- AlGa$_2$Ni$_3$ in P4/mmm, tetragonal, (110) surface plane, 4.0 Å thick: r²SCAN+rVV10 γ$_{surf}$ 1.68 J m⁻²
- M-fergusonite LuNbO$_4$, Bi incorporated on the Nb sublattice, site fraction 1/4: N12 calculated largest energy gap near the Fermi level 2.067 eV, calculated electronic gap between occupied and empty levels 2.067 eV